[GGA-PBEsol] hexagonal carbon dioxide [P6₂22, No. 180] (remark: doubtful: it includes the strain energy of another functional's geometry): total energy with respect to the P41212 structure = 239.4 meV/atom
[GGA-PBEsol] alpha-quartz GeO2 [P3121]: total energy with respect to the P41212 structure = -7.95 meV/atom